First-principles data

## polar orthorhombic (Pca21) ZrO2 with Lu on 6.25% of the cation sites and compensating vacancies on 1.56% of the O sites, (111) film at -2% biaxial strain, one quasi-random Zr30Lu2O63 cell, single domain, axis 1 the long one and 3 along the polarization as counted from fluorite
LDA results
remark: not checked against measurements
d33,f along the film normal: -3.01 pm/V

## polar orthorhombic (Pca21) HfO2 with Sc on 6.25% of the cation sites and compensating vacancies on 1.56% of the O sites, (111) film at +2% biaxial strain, one quasi-random Hf30Sc2O63 cell, single domain, axis 1 the long one and 3 along the polarization as counted from fluorite
r²SCAN results
remark: not checked against measurements
d33,f along the film normal: -0.07 pm/V

## Si-substituted wurtzite Al0.75Sc0.25N (cation-site fraction 6.25%) with compensating cation vacancies (cation-site fraction 2.08%), (0001) film, +1% epitaxial strain, one Al32Sc12Si3N48 SQS supercell, single-domain state
GGA-PBEsol results
remark: the same calculation in r2SCAN+rVV10 missed its lab check
d33,f along the film normal: 14.04 pm/V

## wurtzite AlN with Mg on 16.7% of the cation sites and Ti on 16.7% of the cation sites, (0001) film at +1% biaxial strain, one quasi-random Al32Mg8Ti8N48 cell, single domain
r²SCAN+rVV10 results
remark: this method missed its lab check
d33,f along the film normal: 9.84 pm/V

## wurtzite GaN with 33.3% In on the cation sublattice, (0001) film, -2% epitaxial strain, one Ga32In16N48 SQS supercell, single-domain state
r²SCAN+rVV10 results
remark: this method missed its lab check
d33,f along the film normal: 1.97 pm/V

## polar o-Hf0.5Zr0.5O2 with 18.8% of the cations replaced by Bi and 4.69% of the O sites left vacant as compensation, unstressed, one Hf13Zr13Bi6O61 special quasi-random structure, single-domain, long axis labelled 1, positive 3 along the polarization relative to the fluorite parent phase
HSE results
remark: not checked against measurements
thin-film piezoelectric coefficient d33,f along c, substrate-clamped: -0.94 pm/V

## wurtzite AlN with 33.3% Sc on the cation sublattice, (0001) film, +1% epitaxial strain, one Al32Sc16N48 SQS supercell, single-domain state
r²SCAN results
remark: not checked against measurements
d33,f along the film normal: 14.80 pm/V

## Si-substituted wurtzite AlN (cation-site fraction 6.25%) with compensating cation vacancies (cation-site fraction 2.08%), (0001) film, -3% epitaxial strain, one Al44Si3N48 SQS supercell, single-domain state
r²SCAN results
remark: the same calculation in r2SCAN+rVV10 missed its lab check
d33,f along the film normal: 2.16 pm/V

## wurtzite AlN with 16.7% Lu on the cation sublattice, (0001) film, +2% epitaxial strain, one Al40Lu8N48 SQS supercell, single-domain state
LDA results
remark: the same calculation in r2SCAN+rVV10 missed its lab check
d33,f along the film normal: 11.06 pm/V

## wurtzite AlN with 16.7% Zn and 16.7% Hf on the cation sublattice, (0001) film, +1% epitaxial strain, one Al32Zn8Hf8N48 SQS supercell, single-domain state
r²SCAN+rVV10 results
remark: this method missed its lab check
d33,f along the film normal: 9.95 pm/V

## wurtzite AlN with 25% Mg and 12.5% Ta on the cation sublattice, (0001) film, -3% epitaxial strain, one Al30Mg12Ta6N48 SQS supercell, single-domain state
LDA results
remark: the same calculation in r2SCAN+rVV10 missed its lab check
d33,f along the film normal: 4.83 pm/V

## wurtzite ZnO with 50% Mg on the cation sublattice, (0001) film, -3% epitaxial strain, one Zn24Mg24O48 SQS supercell, single-domain state
r²SCAN+rVV10 results
remark: this method missed its lab check
d33,f along the film normal: 4.26 pm/V

## wurtzite Al0.67Sc0.33N with B on 16.7% of the cation sites, (0001) film at +2% biaxial strain, one quasi-random Al24Sc16B8N48 cell, single domain
r²SCAN+rVV10 results
remark: this method missed its lab check
d33,f along the film normal: 17.12 pm/V

## wurtzite AlN with Zn on 16.7% of the cation sites and Si on 16.7% of the cation sites, (0001) film at +1% biaxial strain, one quasi-random Al32Zn8Si8N48 cell, single domain
r²SCAN results
remark: the same calculation in r2SCAN+rVV10 missed its lab check
d33,f along the film normal: 3.62 pm/V

## wurtzite AlN with Ca on 8.33% of the cation sites and Si on 8.33% of the cation sites, (0001) film at -2% biaxial strain, one quasi-random Al40Ca4Si4N48 cell, single domain
r²SCAN+rVV10 results
remark: this method missed its lab check
d33,f along the film normal: 2.97 pm/V

## polar orthorhombic (Pca21) ZrO2, (011) film with εxx = εyy = -2% in the film plane, monodomain, index 1 for the long axis, index 3 for the polarization direction relative to fluorite
GGA-PBEsol results
remark: not checked against measurements
d33,f along the film normal: -1.10 pm/V

## wurtzite GaN with 4.17% B on the cation sublattice, (0001) film, +1% epitaxial strain, one Ga46B2N48 SQS supercell, single-domain state
GGA-PBEsol results
remark: the same calculation in r2SCAN+rVV10 missed its lab check
d33,f along the film normal: 2.23 pm/V

## wurtzite GaN with 33.3% La on the cation sublattice, (0001) film, -1% epitaxial strain, one Ga32La16N48 SQS supercell, single-domain state
LDA results
remark: the same calculation in r2SCAN+rVV10 missed its lab check
d33,f along the film normal: 2.95 pm/V

## wurtzite GaN with 33.3% Sc on the cation sublattice, (0001) film, -2% epitaxial strain, one Ga32Sc16N48 SQS supercell, single-domain state
GGA-PBEsol results
remark: the same calculation in r2SCAN+rVV10 missed its lab check
d33,f along the film normal: 3.86 pm/V

## polar o-HfO2 with 12.5% of the cations replaced by Gd and 3.12% of the O sites left vacant as compensation, (001)-oriented film, ε = -2% (biaxial), one Hf28Gd4O62 special quasirandom structure, monodomain, x1 along the long cell axis, x3 along P referenced to fluorite
LDA results
remark: not checked against measurements; functionals disagree widely
d33,f along the film normal: -1.42 pm/V

## wurtzite AlN with 8.33% Mg and 8.33% Hf on the cation sublattice, (0001) film, +3% epitaxial strain, one Al40Mg4Hf4N48 SQS supercell, single-domain state
r²SCAN results
remark: the same calculation in r2SCAN+rVV10 missed its lab check
d33,f along the film normal: 12.34 pm/V

## wurtzite AlN with 16.7% Y on the cation sublattice, (0001) film, 0% epitaxial strain, one Al40Y8N48 SQS supercell, single-domain state
r²SCAN results
remark: the same calculation in r2SCAN+rVV10 missed its lab check
d33,f along the film normal: 5.98 pm/V

## Hf0.5Zr0.5O2 (Pca2₁) doped with Ge at 6.25% of the cation sublattice, (001)-oriented film, ε = -1% (biaxial), one Hf15Zr15Ge2O64 special quasirandom structure, monodomain, x1 along the long cell axis, x3 along P referenced to fluorite
GGA-PBEsol results
remark: not checked against measurements
d33,f along the film normal: -3.49 pm/V

## polar o-Hf0.5Zr0.5O2 with 3.12% of the cations replaced by Ba and 1.56% of the O sites left vacant as compensation, (001)-oriented film, ε = +2% (biaxial), one Zr16Hf15BaO63 special quasirandom structure, monodomain, x1 along the long cell axis, x3 along P referenced to fluorite
LDA results
remark: not checked against measurements
d33,f along the film normal: -6.45 pm/V

## wurtzite GaN with 33.3% Y on the cation sublattice, (0001) film, +3% epitaxial strain, one Ga32Y16N48 SQS supercell, single-domain state
r²SCAN+rVV10 results
remark: this method missed its lab check
d33,f along the film normal: 11.21 pm/V

## wurtzite Al0.67Sc0.33N with Zn on 8.33% of the cation sites and Ti on 8.33% of the cation sites, stress-free, one quasi-random Al24Sc16Ti4Zn4N48 cell, single domain
LDA results
remark: the same calculation in r2SCAN+rVV10 missed its lab check; functionals disagree widely
thin-film piezoelectric coefficient d33,f along c, substrate-clamped: 34.00 pm/V

## polar o-Hf0.5Zr0.5O2 with 6.25% of the cations replaced by Ga and 1.56% of the O sites left vacant as compensation, (001)-oriented film, ε = +2% (biaxial), one Hf15Zr15Ga2O63 special quasirandom structure, monodomain, x1 along the long cell axis, x3 along P referenced to fluorite
r²SCAN+rVV10 results
remark: not checked against measurements
d33,f along the film normal: -5.11 pm/V

## wurtzite ZnO with 33.3% Mg on the cation sublattice, (0001) film, +1% epitaxial strain, one Zn32Mg16O48 SQS supercell, single-domain state
GGA-PBEsol results
remark: the same calculation in r2SCAN+rVV10 missed its lab check
d33,f along the film normal: 9.30 pm/V

## wurtzite GaN with 41.7% Sc on the cation sublattice, (0001) film, -1% epitaxial strain, one Ga28Sc20N48 SQS supercell, single-domain state
r²SCAN results
remark: the same calculation in r2SCAN+rVV10 missed its lab check
d33,f along the film normal: 6.40 pm/V

## wurtzite ZnO with 16.7% Mg on the cation sublattice, (0001) film, +3% epitaxial strain, one Zn40Mg8O48 SQS supercell, single-domain state
r²SCAN+rVV10 results
remark: this method missed its lab check
d33,f along the film normal: 14.45 pm/V

## polar orthorhombic (Pca21) HfO2 with Ti on 6.25% of the cation sites, (001) film at -1% biaxial strain, one quasi-random Hf30Ti2O64 cell, single domain, axis 1 the long one and 3 along the polarization as counted from fluorite
r²SCAN+rVV10 results
remark: not checked against measurements
d33,f along the film normal: -2.72 pm/V

## wurtzite GaN with 8.33% Sc on the cation sublattice, (0001) film, +2% epitaxial strain, one Ga44Sc4N48 SQS supercell, single-domain state
r²SCAN+rVV10 results
remark: this method missed its lab check
d33,f along the film normal: 4.30 pm/V